At the r2SCAN+D3(BJ) level, S (sulfur) in P3₂21 (-0.75% isotropic strain within the (0001) plane) shows a hole mass (harmonic mean over directions) of 1.412 m_e, an energy relative to the unstrained cell of 0.362 meV/atom and a mean in-plane stress, positive in tension of -0.199 GPa.
According to r2SCAN+SOC, SnSi7C8 in P3m1 (+1.2% biaxial strain in the (0001) plane) has a hole mass (harmonic mean over directions) of 0.762 m_e.
At the GGA-PBE level, cubic LAO (+2% isotropic strain within the (001) plane) shows an energy relative to the unstrained cell of 9.140 meV/atom and a mean in-plane stress, positive in tension of 6.567 GPa.
At the GGA-PBEsol level, BaSrHgAs₂ in P3m1 (+3% [1-100] uniaxial strain) shows an energy relative to the unstrained cell of 3.440 meV/atom and a uniaxial stress, positive in tension of 1.274 GPa.
According to GGA-PBE, Co8Si3Ge in Pm (+1.5% biaxial strain in the (001) plane) has a volume of 11.1 Å³ per atom.
At the LAK level, InGa2B2N5 in I-4m2 shows a computed band gap of 2.18 eV.
At the DFT-LDA level, ZrTiSi2 in Pmn21 (-2.4% biaxial strain in the (001) plane) shows a density of states within about 0.2 eV of the Fermi level of 0.309 states/eV per atom.
At the GGA-PBEsol level, PbSn in Pm-3m shows an energy of formation of 0.03 eV per atom.